optB88-vdW//rev-vdW-DF2 run on reaction Mo(cyclo[CCHCHCHCHCH])(C6H6)* → Mo(C6H6)* + cyclo[CCHCHCHCHCH]* on Mo/Si-terminated tetragonal MoSi2(110) (remark: this method puts whole depositions too far uphill) finished: reaction energy E_rxn, non-interacting separate adsorbates = 0.16 eV
rev-vdW-DF2//r²SCAN+rVV10 run on amorphous HfO2 with a surface OH density of 6.7 nm⁻², reaction O-H* + AlMe2Cl → O-AlMeCl* + CH4 (first ligand exchange), 1.19 nm² cell (remark: not checked against measurements; one patch of a glass that a learned potential made; other bonds change too) finished: overall reaction energy ΔE (isolated reactants → isolated products) = -3.05 eV, energy change on going from infinitely separated reactants to surface-bound products, before any desorb = -3.25 eV, volatile by-product desorption energy = 0.20 eV
r²SCAN+rVV10//rev-vdW-DF2 run on reaction HI* → H* + I* on Ru(0001) precovered with 1.3 dmbd per nm², 1.59 nm² cell, dmbd: 2,3-dimethylbutadiene (remark: not checked against measurements) finished: reaction energy E_rxn, non-interacting separate adsorbates = -2.53 eV
RPBE//rev-vdW-DF2 run on dissociation of SiBr3CH3* into SiBr2CH3* and Br* on the Si-terminated HfSi(210) surface (lattice parameters b < c < a) (remark: not checked against measurements) finished: reaction energy E_rxn, non-interacting separate adsorbates = -1.70 eV
optB88-vdW//rev-vdW-DF2 run on reaction Rh(CH2CHCH2)* → Rh* + CH2CHCH2* on Al/Rh-terminated RhAl(110) precovered with 3.0 Cl per nm², 1.01 nm² cell (remark: this method puts whole depositions too far uphill; the layer rearranges into a higher form than its reference, and a lower one may exist) finished: reaction energy E_rxn, non-interacting separate adsorbates = 0.15 eV
optB88-vdW//rev-vdW-DF2 run on surface step CHNH2* → NH2* + CH* on Al-terminated ZrAl3(110) with the D0₂₃ structure (remark: not checked against measurements) finished: reaction energy E_rxn, non-interacting separate adsorbates = -1.76 eV
PBE0-D3(BJ) on r²SCAN+rVV10 geometries run on low-k organosilicate glass (SiCOH) with a 1:1 CH3:Si ratio (Si22C22O33H66 supercell), reaction Si-O + H2S → Si-SH + H-O of one molecule with one Si-O bond, mean over 3 typical bonds (remark: the same calculation in r2SCAN+rVV10 missed its lab check on reaction energies; the glass is a bond-switching model) finished: overall reaction energy from the free gas molecule and guest-free glass to the product (negative if downhill) = 0.81 eV
ωB97M-V//r²SCAN+rVV10 run on OH-terminated α-cristobalite SiO2(101), 4.9 single SiOH/nm², reaction O-GaMe2* + O3 → O-GaMe(OOOMe)* (oxidant's insertion; following O-H* + GaMe3 → O-GaMe2* + CH4; the grafted Ga is bonded to one O and one OH of the surface), 1.63 nm² cell (remark: not checked against measurements) finished: reaction energy relative to the separated reactants = -3.16 eV, reaction energy at the most stable site found, from separated reactants to product = -3.30 eV